With r²SCAN, we obtain for interstitial O paired with Ti substituting for Cu in copper (Cu) (Fm-3m) (periodic simulation cell of 108 sites) (remark: not checked against measurements; only an order of magnitude, with no vibrational entropy) a log₁₀ K_pair at 100 °C (dilute-limit equilibrium ratio of pair concentration to the product of isolated-solute concentrations, all per host atom) of 18.7 and a log₁₀ K_pair at 400 °C (dilute-limit equilibrium ratio of pair concentration to the product of isolated-solute concentrations, all per host atom) of 10.7.

With r²SCAN, we obtain for the defect pair of titanium and off-center fluorine, each replacing one aluminum atom, in aluminum (Al) (Fm-3m) (periodic simulation cell of 108 sites) (remark: not checked against measurements; may include binding to the vacancy beside F; the interaction reaches far, so further shells and periodic images may matter; may not be converged with the k-mesh; only an order of magnitude, with no vibrational entropy) a log₁₀ K_pair at 100 °C (dilute-limit equilibrium ratio of pair concentration to the product of isolated-solute concentrations, all per host atom) of 2.2 and a log₁₀ K_pair at 400 °C (dilute-limit equilibrium ratio of pair concentration to the product of isolated-solute concentrations, all per host atom) of 1.7.